Calculated properties

According to BLYP, the (110) facet of Al4Ir2NiRu in P4mm (4.2 Å thick) (remark: doubtful: it includes the strain energy of another functional's geometry) has a surface energy of 1.60 J/m2.
According to r2SCAN+D3(BJ)-ATM, the (010) facet of O3SrV in P21/m (4.0 Å thick) has a surface energy of 0.76 J/m2.